DFT results

With optB88-vdW, we obtain for the LaYGa2 (110) surface (P4/mmm) (15.3 Å film) (remark: doubtful: it includes the strain energy of another functional's geometry) a surface energy of 1.06 J/m^2.
With r²SCAN+rVV10, we obtain for the Ni5Si (10-10) surface (P-62m) (14.7 Å film) (remark: doubtful: it includes the strain energy of another functional's geometry) a surface energy of 2.96 J/m^2.
With PET-OMat-S (machine-learned potential), we obtain for the Ni3Si4 (001) surface (C2/m) (9.0 Å film) a surface energy of 1.48 J/m^2.
With PBEsol, we obtain for the Pb2CdSe3 (10-10) surface (P-3m1) (7.3 Å film) a surface energy of 0.43 J/m^2.
With MACE-MPA-0 (machine-learned potential), we obtain for the MgGa5 (010) surface (C2/m) (8.0 Å film) a surface energy of 0.55 J/m^2.
Calculations on the BiInSe3 (010) surface (Pnma) (4.1 Å film) with PET-MAD-S 1.6 (machine-learned potential) yield a surface energy of 0.20 J/m^2.
Calculations on the Li2PbGeSe4 (100) surface (I-42m) (10.3 Å film) with optB86b-vdW (remark: doubtful: it includes the strain energy of another functional's geometry) yield a surface energy of 0.49 J/m^2.
With PET-OMAD-S (machine-learned potential), we obtain for the (110) surface of Ca2Zn3Ge (Pmc21) (7.6 Å film) a surface energy of 1.07 J/m^2.
With r²SCAN+SOC, we obtain for the (0001) surface of Ta2Mo5 (R-3m) (12.8 Å film) (remark: doubtful: it includes the strain energy of another functional's geometry) a surface energy of 3.12 J/m^2.
Calculations on the YNi2Zn4 (101) surface (I4/mmm) (11.7 Å film) with r²SCAN+rVV10 yield a surface energy of 1.90 J/m^2.
Calculations on the SrCuZnGe2 (100) surface (P4/nmm) (8.6 Å film) with MACE-MPA-0 (machine-learned potential) yield a surface energy of 0.72 J/m^2.
Calculations on the MoAl (110) surface (Fd-3m) (8.7 Å film) with HSEsol (remark: doubtful: it includes the strain energy of another functional's geometry) yield a surface energy of 2.45 J/m^2.
Calculations on the PdPtSb2 (10-10) surface (P-3m1) (7.1 Å film) with PBEsol yield a surface energy of 0.83 J/m^2.
Calculations on the Sc3RhIn3Sn2 (10-10) surface (P-62m) (6.3 Å film) with HSE06 (remark: doubtful: it includes the strain energy of another functional's geometry) yield a surface energy of 0.89 J/m^2.
With HSE12, we obtain for the Hf2AlC MAX phase (11-20) surface (8.1 Å film) (remark: doubtful: it includes the strain energy of another functional's geometry) a surface energy of 2.56 J/m^2.
Calculations on the CsNa2TaS4 (100) surface (I-42m) (3.6 Å film) with PBEsol yield a surface energy of 0.26 J/m^2.